| Formula | Case | Method | Remark | Infrared intensity gained (per cell, as that of one line of the same height) [km/mol] |
|---|---|---|---|---|
| Si(110) with adsorbed H covering the rest of the surface | gain peak (mostly the antisymmetric C-H stretch of CH3 bonded to Si) in the infrared difference spectrum (after less before, reacting groups only, field normal to the surface, 20 cm-1 line width) of the step SiH3CH3(g) → SiH2CH3* + H* (at two bonded surface atoms (bare Si and bare Si)), 1.3 nm² cell | r²SCAN+rVV10 | not checked against measurements; this method's intensities are noisy on Si and Ge, and weak ones by twofold or more; the product may have lower forms | 2.8 |